DFT results

LDA predicts that tetragonal lithium uranium nitride LiUN₂ [I4₁/amd, no. 141] has a net magnetization of 0.25 μB/atom.
LDA predicts that a (101) slab of tetragonal Ti-Pd-Zn compound TiPd₃Zn₂ [P4/mmm, no. 123] (11.0 Å thick film) has a net magnetization of 0.00 μB/atom.